Mg–Cs pair (neutral atoms, isolated), zero of energy at infinitely separated atoms, lowest electronic state obtained by scalar-relativistic MP2 (remark: not checked against measurements) → interaction energy at a separation of 0.5 Å 1247.6 eV, interaction energy at a separation of 0.6 Å 745.1 eV, interaction energy at a separation of 0.7 Å 460.0 eV, interaction energy at a separation of 0.8 Å 287.1 eV, interaction energy at a separation of 0.9 Å 185.9 eV, interaction energy at a separation of 1 Å 125.9 eV
amorphous SiO2 with 4.1 OH per nm², reaction O-H* + O-AlMe(OiPr)* → (O)2Al(OiPr)* + CH4 (later ligand exchange; following O-H* + AlMe2(OiPr) → O-AlMe(OiPr)* + CH4; the grafted Al is bonded to one O and one OH of the surface), 1.45 nm² cell by r²SCAN+rVV10 (remark: one patch of a glass that a learned potential made) → change in activation barrier due to zero-point energy -0.07 eV, ΔE_ZPE of the reaction, with the products at infinite separation -0.05 eV
a-InGaZnO (In:Ga:Zn = 1:4:1), O atom (bonded to 2 In and 1 Ga; 3.07 Å from the defect) at interstitial H (charge +1; as a hydroxyl; nearest metals In at 2.4 Å, Ga at 2.5 Å, Ga at 2.6 Å, Ga at 2.8 Å and Ga at 3.0 Å) by r²SCAN (remark: such values missed their lab check; a learned potential made the glass) → ¹⁷O C_Q 5.27 MHz, EFG asymmetry parameter η 0.43
gas-phase reaction Al(EtCp) → Al + EtCp by a collision-limit estimate on PBE0-D3(BJ) with Lindemann falloff (remark: not checked against measurements) → common logarithm of an upper bound to k in s⁻¹ at 300 °C, N₂ bath gas at 100 Pa -17.1
breaking of the silicon-silicon bond in SiH₂(SiH₃)-SiH₃ (a molecular model of silicon) by H₃PO₄ under aqueous conditions, 3 more waters included explicitly, 1 mol dm⁻³ etchant, proceeds directly with no adduct by ωB97M-V/C-PCM//B3LYP-D4 (remark: this method missed its lab check; the change with temperature is unreliable) → base-10 logarithm of the per-bond Eyring rate in s⁻¹ at 80 °C and an etchant concentration of 1 mol L⁻¹ -9.2, base-10 logarithm of the per-bond Eyring rate in s⁻¹ at 160 °C and an etchant concentration of 1 mol L⁻¹ -6.9
beta-gallium oxide (C2/m, #12), Ca_{Ga}, most stable configuration of each charge state by DD-r²SCAN (remark: not checked against measurements) → (0/1+) thermodynamic transition level above the valence band edge 1.11 eV, pressure coefficient of ε(+1/0) − E_V -3 meV/GPa, rate of change with pressure of E_C − E_T for the (+1/0) level 48 meV/GPa
InP (F-43m), in tension along [210], other stresses relaxed by r²SCAN → energy relative to the unstrained structure at 15% tensile strain 125.5 meV per atom, energy relative to the unstrained structure at 17.5% tensile strain 164.6 meV per atom, energy relative to the unstrained structure at 20% tensile strain 206.2 meV per atom, energy relative to the unstrained structure at 22.5% tensile strain 249.1 meV per atom, energy relative to the unstrained structure at 25% tensile strain 292.0 meV per atom, energy relative to the unstrained structure at 26.2% tensile strain 312.8 meV per atom
underdense amorphous InGaZnO₄ of density 5.53 g/cm³, O atom (bonded to 3 In and 1 Zn at 2.12 to 2.22 Å), pristine, quenched model 3 by r²SCAN (remark: such values missed their lab check; a learned potential made the glass) → ¹⁷O C_Q -1.99 MHz, EFG asymmetry parameter η 0.87
amorphous HfO₂ surface with an OH density of 6.7 nm⁻², reaction O-H* + HfCp(NMe2)3 → O-Hf(C5H5)(NMe2)2* + HNMe2 (HfCp(NMe2)3 = (cyclopentadienyl)tris(dimethylamido)hafnium) at a full inhibitor layer of butylamine (bound by BuNH2 + OH* → C4H10N* + H2O; 4.2 per nm²), less one molecule per cell,, 1.19 nm² slab cell, gas phase at 10 Pa by transition-state theory on r²SCAN+rVV10 (remark: not checked against measurements; a surface atom is drawn up, over an unknown barrier; from a constrained structure, not a true saddle; one patch of a glass that a learned potential made; the top may be a constrained point on the way into the layer; with estimated vibrations) → log10 of the prefactor of the reaction from the adsorbed state in s⁻¹ at 250 °C 8.1, lg(k/s⁻¹) for the reaction starting from the adsorbed state, 250 °C -5.8
zinc oxide, Ag_{Zn}, charge -1, atom: Zn with 4 O at 1.91 to 1.99 Å, 3.2 Å from the defect by r²SCAN → ground-state Bader charge of Zn 1.27 e, Bader charge difference Δq of Zn (defective minus pristine crystal) 0.00 e
amorphous Al₂O₃ surface with an OH density of 7.2 nm⁻², reaction O-H* + Hf(MeCp)2Me2 → O-Hf(MeCp)2Me* + CH4 (Hf(MeCp)2Me2 = dimethylbis(methylcyclopentadienyl)hafnium), 2.22 nm² slab cell, gas phase at 10 Pa by transition-state theory on ωB97M-V//r²SCAN+rVV10 (remark: r2SCAN+rVV10 missed its lab check on sticking probabilities; includes a surface proton's move; one patch of a glass that a learned potential made; the slab has a lower form) → log10 of the net turnover frequency in s⁻¹ at 150 °C, neglecting competing reactions 4.1, log10 of the net turnover frequency in s⁻¹ at 250 °C, neglecting competing reactions 3.4, log10 of the net turnover frequency in s⁻¹ at 350 °C, neglecting competing reactions 2.4, log10 of the net turnover frequency in s⁻¹ at 450 °C, neglecting competing reactions 1.7
amorphous In-Ga-Zn oxide (In:Ga:Zn = 2:1:2), Zn atom (bonded to 4 O; 2.59 Å from the defect) at interstitial H (charge -1; as a hydroxyl; nearest metals Zn at 2.6 Å, In at 2.7 Å, In at 2.7 Å, Zn at 2.9 Å and In at 2.9 Å) by HSE06 on r²SCAN geometries (remark: such values missed their lab check; a learned potential made the glass; it may ionize in a larger cell; metals trap two of the electrons, and in HSE06 such forms are almost never as stable as charge +1) → zinc-67 quadrupolar coupling C_Q 31.5 MHz
LaRu3Si2 (P6/mmm), r2SCAN structure by PBEsol + Boltzmann transport with a constant mean free path (remark: not checked against measurements) → [ρ(B) − ρ(0)]/ρ(0) (orbital, B ⊥ J, mean of three axes, Bλ = 100 T nm) 1.2 %, [ρ(B) − ρ(0)]/ρ(0) (orbital, B ⊥ J, mean of three axes, Bλ = 1000 T nm) 44 %, orbital Δρ_∥/ρ_0 averaged over three axes at Bℓ = 100 T·nm 0.25 %, orbital Δρ_∥/ρ_0 averaged over three axes at Bℓ = 1000 T·nm 8.3 %
oxygen vacancy in amorphous indium–zinc oxide (In:Zn atomic ratio 1:1), 162-atom model no. 3 by HISS + transition-state theory with r²SCAN prefactors (remark: a learned potential made the glass; not checked against measurements; the highest saddle's energy is only estimated) → log₁₀(D / cm² s⁻¹) in charge state +2 at 100 °C -18.7, log₁₀(D / cm² s⁻¹) in charge state +2 at 200 °C -15.1, log₁₀(D / cm² s⁻¹) in charge state +2 at 300 °C -12.8, log₁₀(D / cm² s⁻¹) in charge state +2 at 400 °C -11.3
ruthenium aluminide (Pm3̄m, #221), (2 1̄ 1)-oriented surface, unreconstructed, vicinal to Al-ended (100), third lowest-energy edge termination in PBEsol at midway chemical potentials, whose least coordinated atom is Ru with 8 neighbours, with 1 fewer Al atom per period than the crystal and its terraces would have by PBEsol (remark: not checked against measurements) → specific surface energy (chemical potentials midway between the pure elements' limits) 2.87 J m⁻²
gaseous AsBr3, name: arsenic tribromide by ωB97X-D3(BJ) → harm. freq. (mode 1/6, ascending) 99 cm⁻¹, harm. freq. (mode 2/6, ascending) 99 cm⁻¹, harm. freq. (mode 3/6, ascending) 134 cm⁻¹, harm. freq. (mode 4/6, ascending) 310 cm⁻¹, harm. freq. (mode 5/6, ascending) 310 cm⁻¹, harm. freq. (mode 6/6, ascending) 315 cm⁻¹
Pd₂Y₃Si₃ (Cmcm, #63), r2SCAN-relaxed structure, a < b < c by LAK + Boltzmann transport with a constant mean free path (remark: the same calculation in r2SCAN missed its lab check; so anisotropic that a polycrystal's value can lie far from the mean) → n_H(295 K) from the magnitude of the mean Hall coefficient 1.38 ×10²² cm⁻³, Hall mobility per nanometre of carrier mean free path (T = 295 K) 1.38 cm² V⁻¹ s⁻¹
the reaction RhH(PF3)4* → RhH(PF3)3* + PF3* on Si-terminated MnP-type RhSi(011) (axes b < a < c) precovered with 5.1 I per nm², 1.58 nm² cell by harmonic transition-state theory on RPBE//rev-vdW-DF2 (remark: the layer rearranges into a higher form than its reference, and a lower one may exist; the search may have missed a lower arrangement of the layer; may be too fast, as any rise to the separated fragments isn't counted; the reactant is unbound in this method, so this means little) → lg(k_fwd/s⁻¹) at 200 °C -12.8, lg(k_fwd/s⁻¹) at 300 °C -8.3, lg(k_fwd/s⁻¹) at 400 °C -5.2
amorphous In-Ga-Zn oxide (In:Ga:Zn = 3:2:1), O atom (bonded to 4 In; 2.77 Å from the defect) at interstitial H (charge +1; as a hydroxyl; nearest metals Ga at 2.4 Å, In at 2.6 Å, In at 2.9 Å, In at 2.9 Å and In at 3.1 Å) by r²SCAN (remark: not checked against measurements; a learned potential made the glass; includes a lasting rearrangement of the glass; without the cell's charged background, about 0.2 eV higher per unit of positive charge; with the core hole its sign may differ) → initial-state contribution to the O 1s binding energy shift from the average over O atoms in the defect-free film -0.48 eV, ΔE_B(O 1s, initial state) with respect to the same site in the defect-free cell -0.02 eV
C(CH₃)(O)CHCHCHCH ring adsorbed on Rh(111) by optB88-vdW//rev-vdW-DF2 (remark: the same calculation in rev-vdW-DF2 missed its lab check) → energy of formation from CH₄(g), H₂O(g) and H₂(g) 5.21 eV
an isolated pair of neutral Pd atoms, lowest electronic state found, head-on collision, by centre-of-mass energy by scalar-relativistic MP2 (remark: not checked against measurements) → classical turning point at 1000 eV 0.699 angstrom, classical turning point at 3000 eV 0.502 angstrom
clean Ru(0001), reaction HfCl4 → HfCl3* + Cl* at a full inhibitor layer of hexafluoroacetylacetone (enol) (bound by Hhfac → C5HO2F6* + ½ H2; 2.5 per nm²), less one molecule per cell,, simulation cell cross-section 1.57 nm² by r²SCAN+rVV10 → Bader net atomic charge of the reacting Hf at the saddle point 2.31 e, Bader net atomic charge of the reacting Cl at the saddle point -0.45 e
gas-phase dissociative electron attachment e⁻ + GaH(OEt) → GaH⁻ + OEt by r²SCAN-D4//ωB97X-D3(BJ) (remark: not checked against measurements; a structure keeps a stray imaginary mode) → 0 K thermochemical limit for the reaction 2.08 eV
CH₃CO on the (111) surface of iridium by rev-vdW-DF2 → net QTAIM charge on the adsorbate -0.19 e, work function change upon adsorption at one adsorbate per 1.03 nm² -0.58 eV, ω_max of the adsorbate (harmonic) 3039 cm⁻¹